First-principles data

Q: What does DD-r2SCANH with spin-orbit coupling give for Be7Te5Se2 (No. 4)?
A: The theoretical energy band gap is 3.30 eV.

Task: estimate the DFT-r2SCAN result for Mg2Ni5CuB (No. 107).
Answer: theoretical energy band gap 0.00 eV